crystal & symmetry & theory & cell volume per atom [Å³ per atom] \\
\hline
Li$_{4}$Cu$_{2}$S$_{3}$ & Fmmm & r²SCAN+D4 & 16 \\